crystal; symmetry; case; functional; density of states within about 0.4 eV of the Fermi level [states/eV per atom]
tetragonal tungsten disilicide; I4/mmm, No. 139; V_Si×, under -0.5% of biaxial strain in the (001) plane, 27-atom cell; PBEsol; 0.327